DFT results

[GW (G0W0 from r2SCAN)] InBiSi₂O₇ [C2]: calculated E_g = 5.16 eV